DFT results

The (010) face of Ge1 Si2 Ti2 V1 (No. 65) (12.8 Å slab) was studied in r2SCAN, where its surface energy equals 1.07 J/m². Within LDA, the (101) face of Ge4 Ni1 (No. 125) (7.6 Å slab) (remark: doubtful: it includes the strain energy of another functional's geometry) is found to have a surface energy of 0.74 J/m².